InGaZnO<sub>4</sub> in the amorphous phase, O atom (bonded to 2 In and 1 Ga; 2.18 Å from the defect) at interstitial H (charge -1; as a hydroxyl; nearest metals In at 2.5 Å, Ga at 2.6 Å, Ga at 2.7 Å, In at 2.8 Å and Ga at 2.9 Å) | HSE06 on r²SCAN geometries (remark: such values missed their lab check; a learned potential made the glass; metals trap two of the electrons, and in HSE06 such forms are almost never as stable as charge +1) | oxygen-17 quadrupolar coupling C_Q: 5.58 MHz